Calculated properties

According to r2SCAN, TlSr₂IO₆ [R3, no. 146] has a Tl 6s PDOS per atom integrated over occupied states of 1.8, a mean energy of the filled thallium 6s states measured from the valence band edge of -3.15 eV, a Tl 6p PDOS per atom integrated over occupied states of 0.7, a mean energy of the filled thallium 6p states measured from the valence band edge of -2.59 eV, an I 5p PDOS per atom integrated over occupied states of 1.4 and a mean energy of the filled iodine 5p states measured from the valence band edge of -6.05 eV.
According to r2SCAN, Y3AlN [Pm-3m] has a σ_abs/V for a small spherical nanoparticle in water at λ = 400–700 nm of 16 μm²/μm³ and a σ_abs/V for a small spherical nanoparticle in water at λ = 700–1350 nm of 1.9 μm²/μm³.
At the r2SCAN level, Mg₂Ru₂Ga [P4/mbm, no. 127] shows a reflectivity at 450 nm of 44 %, a reflectivity at 550 nm of 57 %, a reflectivity at 633 nm of 61 % and a reflectivity at 650 nm of 62 %.
According to r2SCAN, La₂FeCo₃Si₄ [P4̄m2, no. 115] has an average volume per atom of 16.4 Å³/atom.
According to r2SCAN+rVV10, Rb₃HBrCl [P2₁/m, no. 11] has an electron effective mass me* along the b direction of 0.56 m0, an effective mass of electrons at an angle of 5° to [101̄] of 1.2 m0 and an effective electron mass at 25° to the a* axis of 2.1 m0.
At the r2SCAN+rVV10 shifted to the HSE06 gap level, KMgInAs₂ [C2/m, no. 12] shows a computed absorption onset energy minus bandgap of 0.07 eV, an absorption threshold for vertical transitions at α = 10 μm⁻¹ of 2.56 eV, a direct optical absorption coefficient α at λ = 589 nm of 8.8 per μm and an ideal PCE at 0.5 μm absorber thickness (direct transitions only) of 30.7 %.
At the r2SCAN+U+rVV10 level, Mg2CoBr6 [P-31m] shows a me* in the ab plane of 10 m0.
According to r2SCAN, Li₂MgW₂O₈ [P1̄, no. 2] has a mean Bader basin volume V_Bader of Li of 3.0 Å3, a mean Bader basin volume V_Bader of Mg of 4.7 Å3, a mean Bader basin volume V_Bader of W of 9.0 Å3 and a mean Bader basin volume V_Bader of O of 13.4 Å3.
According to r2SCAN, ScCoRuGe [F4̄3m, no. 216] has a mean Bader basin volume V_Bader of Sc of 9.2 Å3, a mean Bader basin volume V_Bader of Co of 13.3 Å3, a mean Bader basin volume V_Bader of Ru of 17.7 Å3 and a mean Bader basin volume V_Bader of Ge of 14.7 Å3.
At the r2SCAN+U level, TlCu(SeO₄)(OH) [P2₁/m, no. 11] shows a closest H–O contact distance of 0.97 Å, a closest Se–O contact distance of 1.63 Å, a closest Cu–O contact distance of 1.92 Å and a closest Tl–O contact distance of 2.64 Å.
At the r2SCAN+rVV10 shifted to the HSE06 gap level, PdSiSeS₂ [C2/m, no. 12] shows a static refractive index n(0) of 2.67, an ε∞ of 7.14, a real part of the complex refractive index at 589 nm of 2.96, a double refraction at long wavelengths of 0.490, a birefringence at 589 nm of 0.709 and an absorption threshold for vertical transitions at α = 1 μm⁻¹ of 2.51 eV.
At the r2SCAN level, CdAl₂SeS₃ [P1, no. 1] shows a conduction-band effective mass at 4° from the normal to the (001) plane of 0.36 m0 and an effective mass of electrons in the plane perpendicular to that direction of 0.25 m0.
According to r2SCAN+U, CeYCl5 [P21/m] has an energy separation between the spin-up and spin-down valence band maxima of 3.80 eV and an E_CBM(opposite spin) − E_CBM of 0.17 eV.
At the r2SCAN+rVV10 level, VTe₃ [Cmcm, no. 63] shows a bulk elastic modulus of 40 GPa.
At the r2SCAN shifted to the HSE06 gap level, Cs2KSc3F12 [R-3m] shows a static refractive index n(0) of 1.45, an ε∞ of 2.09, a real part of the complex refractive index at 589 nm of 1.45, a double refraction at long wavelengths of 0.043, a birefringence at 589 nm of 0.045 and an Abbe's number of 85.
At the r2SCAN level, Hf₂InB [P6₃/mmc, no. 194] shows a Fermi-level density of states of 0.48 per eV per atom.